LDA predicts that PbZnS2 (P3m1) (remark: doubtful: it includes the strain energy of another functional's geometry) has an enthalpy of formation of -0.57 eV atom⁻¹. r2SCAN+D3(BJ) predicts that monoclinic Hf2ZrS2Se4 (Cm) has an enthalpy of formation of -1.67 eV atom⁻¹.